Computed values

Al(acac)3 adsorbed on hydroxylated α-Al2O3(0001), with 15.3 bridging OH per nm², coverage 0.73 per nm², intact
functional: RPBE-D3//r2SCAN+rVV10
remark: not checked against measurements
E_slab+ads − E_slab − E_ads,free: -1.01 eV

Ni(tmeda)Cl2 adsorbed on Ni/Si-terminated NiSi(111), tmeda: tetramethylethylenediamine
functional: r2SCAN+rVV10//rev-vdW-DF2
remark: the same calculation in rev-vdW-DF2 missed its lab check; may be bound too weakly, as this method favours another spin
chemisorption or physisorption energy (negative if bound): -2.18 eV
formation energy E_f with respect to solid nickel and gaseous CH₄, NH₃, HCl and H₂: 2.89 eV

AlCl3 adsorbed on Al/Ni-terminated NiAl(110) precovered with 12.8 Al per nm², 0.94 nm² cell
functional: rev-vdW-DF2
remark: this method missed its lab check on clean surfaces
chemisorption or physisorption energy (negative if bound): -1.65 eV
ΔE_ads relative to the clean surface (positive = weaker adsorption): 0.04 eV

PH₃ on dehydrated amorphous SiO₂ with strained, exposed Si and 1.4 free OH/nm², 0.69 intact molecules per nm²
functional: RPBE-D3//r2SCAN+rVV10
remark: the same calculation in r2SCAN+rVV10 missed its lab check; one small patch, and a learned potential made the glass; the surface is metastable, as it has a lower form
E_slab+ads − E_slab − E_ads,free: -0.58 eV

W(NtBu)2(NMe2)2 adsorbed on Ru(0001), with a quarter layer of O in hcp hollows (2×2), coverage 0.57 per nm², intact
functional: r2SCAN+rVV10
remark: not checked against measurements
E_slab+ads − E_slab − E_ads,free: -3.25 eV

In(acac)3 adsorbed on hydroxylated β-Ga2O3(010), with 5.8 terminal OH and 5.8 bridging OH per nm², 0.49 intact molecules per nm²
functional: RPBE-D3//r2SCAN+rVV10
remark: not checked against measurements; partly dissociated, with a bond stretched by over 18%
E_slab+ads − E_slab − E_ads,free: -1.25 eV

CoCp(CO)2 adsorbed on bare Cu2O(111), 0.81 intact molecules per nm²
functional: rev-vdW-DF2//r2SCAN+rVV10
remark: not checked against measurements; the surface is metastable, as it has a lower form; a bond of the surface opens
E_slab+ads − E_slab − E_ads,free: -1.41 eV

RuCp2 adsorbed on bare wurtzite ZnO(10-10), 0.75 intact molecules per nm²
functional: RPBE-D3//r2SCAN+rVV10
remark: not checked against measurements
E_slab+ads − E_slab − E_ads,free: -1.26 eV

clean GaAs(110) with adsorbed NH₃, 0.74 intact molecules per nm²
functional: RPA@PBEsol//r2SCAN+rVV10
remark: this method missed its lab check
E_slab+ads − E_slab − E_ads,free: -1.19 eV

Ti(C₆H₆)₂ on the silicon-terminated (021) surface of C49-phase TiSi₂ (lattice parameters a < c < b)
functional: r2SCAN+rVV10//rev-vdW-DF2
remark: the same calculation in rev-vdW-DF2 missed its lab check
chemisorption or physisorption energy (negative if bound): -0.98 eV
formation energy referenced to solid Ti and gas-phase CH₄ and H₂: 13.33 eV

Mo(CO)₆ bound to hydroxylated bixbyite-phase Y₂O₃(111), areal density of bridging OH 3.1/nm², 0.52 intact molecules per nm²
functional: r2SCAN+rVV10
remark: not checked against measurements; a bond of the surface opens
E_slab+ads − E_slab − E_ads,free: -1.60 eV

adsorbed Co(CO)₃(NO) on β-Si₃N₄(0001) with surface densities of 6.0 nm⁻² NH₂ and 6.0 nm⁻² NH, 0.67 intact molecules per nm²
functional: RPBE-D3//r2SCAN+rVV10
remark: not checked against measurements
E_slab+ads − E_slab − E_ads,free: -0.40 eV

H₂S on hydroxylated anatase TiO₂(001) with 4.7 terminal OH per nm², 0.78 intact molecules per nm²
functional: HSE06-D3//r2SCAN+rVV10
remark: not checked against measurements; the real surface's reconstruction is left out
E_slab+ads − E_slab − E_ads,free: -0.49 eV

HNEtMe adsorbed on Si(100)-(2×1), with one Cl on each dimer atom, 0.85 intact molecules per nm²
functional: RPBE-D3//r2SCAN+rVV10
remark: not checked against measurements
E_slab+ads − E_slab − E_ads,free: -0.27 eV

CH₃ adsorbed on Rh(111) with an Cl precoverage of 6.0 nm⁻², cell cross-section 1.01 nm^2
functional: r2SCAN+rVV10//rev-vdW-DF2
remark: the same calculation in rev-vdW-DF2 missed its lab check on clean surfaces; the slab's lower magnetic state isn't used
chemisorption or physisorption energy (negative if bound): -1.99 eV
ΔE_ads relative to the clean surface (positive = weaker adsorption): 0.14 eV

SiH₄ on GaN(101̄0) with every top Ga capped by one OH and every top N capped by one H, 1.01 intact molecules per nm²
functional: RPBE-D3//r2SCAN+rVV10
remark: not checked against measurements
E_slab+ads − E_slab − E_ads,free: -0.30 eV

iPrOH adsorbed on Si0.5Ge0.5(100)-(2×1), with one H on each dimer atom, 0.82 intact molecules per nm²
functional: r2SCAN+rVV10
remark: not checked against measurements; one random arrangement of the alloy
E_slab+ads − E_slab − E_ads,free: -0.37 eV

H₂O/H:4H-SiC(0001), with each top-layer Si bonded to a single H, 1.02 intact molecules per nm²
functional: r2SCAN+rVV10
remark: not checked against measurements
E_slab+ads − E_slab − E_ads,free: -0.10 eV

adsorbed CF₄ on amorphous HfO₂ at an OH coverage of 6.7 groups per nm², 0.84 intact molecules per nm²
functional: ωB97M-V//r2SCAN+rVV10
remark: not checked against measurements; one small patch, and a learned potential made the glass
E_slab+ads − E_slab − E_ads,free: -0.38 eV

Ta(NMe2)5 adsorbed on bare AlN(10-10), coverage 0.59 per nm², intact
functional: r2SCAN+rVV10
remark: not checked against measurements; partly dissociated, with a bond stretched by over 18%; at best metastable, as a reacted form is lower in r2SCAN+rVV10
E_slab+ads − E_slab − E_ads,free: -3.23 eV

SiH₄/(2×2)-O/Pt(111) with a quarter monolayer of fcc-site O, 0.94 intact molecules per nm²
functional: vdW-DF2
remark: not checked against measurements; at best metastable, as a reacted form is lower in r2SCAN+rVV10
E_slab+ads − E_slab − E_ads,free: -0.35 eV

Ir(MeCp)(chd) adsorbed on Ir(111) precovered with 7.4 O per nm², 1.61 nm² cell, chd: 1,3-cyclohexadiene
functional: RPBE//rev-vdW-DF2
remark: the same calculation in rev-vdW-DF2 missed its lab check on clean surfaces; an adsorbed state may be short-lived
chemisorption or physisorption energy (negative if bound): 0.58 eV
ΔE_ads relative to the clean surface (positive = weaker adsorption): 0.04 eV

NO(ads) on Ni(111)
functional: optB88-vdW//rev-vdW-DF2
remark: the same calculation in rev-vdW-DF2 missed its lab check
chemisorption or physisorption energy (negative if bound): -2.60 eV
formation energy taking NH₃(g), H₂O(g) and H₂(g) as reference states: 1.50 eV

AsH₃ adsorbate on a substrate-free MoS₂ monolayer, 0.72 intact molecules per nm²
functional: rev-vdW-DF2//r2SCAN+rVV10
remark: not checked against measurements
E_slab+ads − E_slab − E_ads,free: -0.19 eV